compound, space group, theory, result
Mn3GaC, "Pm-3m, cubic", r²SCAN, log moment slope with log volume 0.86; hydrostatic bulk modulus 115 GPa
RbSbSeS, "P-1, triclinic", r2SCAN+rVV10, mean Bader charge (Rb) 0.81 e; mean Bader charge (Sb) 1.06 e; mean Bader charge (Se) -0.87 e; mean Bader charge (S) -1.00 e
BaZr(AsO4)2, "P-3, trigonal", r²SCAN, elastic constant (C15) -0.9 GPa
LaSc4Si4, "P212121, orthorhombic", r²SCAN, formation energy -0.8 eV/atom